r2SCAN on HSE06 geometries gives an Al–C defect pair (Al_Si–C_Si) in quartz (SiO2) (No. 154) (charge +1, spin 1, about C1 symmetry, nucleus: O with 1 Si at 1.61 Å and 1 Al at 1.69 Å, 3.37 Å from the atom with the most spin) (remark: in a test radical the isotropic part was over 25% off the all-electron value) an isotropic ¹⁷O hyperfine coupling a of -9.95 MHz and an axial ¹⁷O hyperfine coupling b (A∥ = a + 2b) of -10.1 MHz.